crystal, symmetry, case, theory, remark, electron effective mass [electron masses]
GeSi3O8, P2/m, cell parameters taken from SnSi3O8, GGA-PBEsol, -, 0.38
NaYF4, R-3m, -, GGA-PBEsol, -, 0.56
PbGeSi2O8, C2/m, -, r²SCAN, -, 0.30
BiSbTe3, C2, -, GGA-PBE, -, 0.29
Pb2TiSnO6, P4/mmm, -, r²SCAN, -, 0.29
W4Se5Te3, Cm, -, r²SCAN+rVV10, doubtful, 0.43
KLaSiS4, P21/m, +1.2% biaxial strain in the (001) plane, GGA-PBEsol, -, 1.49
Al2SeS, P-6m2, -, LDA, -, 0.49
LaCuSTe, P2_1/c, "biaxial ε_∥ = +1.5%, (010) plane", PBE+D3, -, 0.28
K2LiVS4, Fddd, "biaxial ε_∥ = +1%, (001) plane", LDA, -, 1.41
Li2TaNbO6, C2, "+2% (100) biaxial strain, out-of-plane dimension fixed", r²SCAN, doubtful, 3.61
Sr2OF2, Cmmm, -, GGA-PBE, -, 0.55